First-principles data

Q: What does DFT (r2SCAN) give for the (100) surface of NbGeAs (P4/nmm) (10.7 Å film)?
A: The work function is 4.45 eV.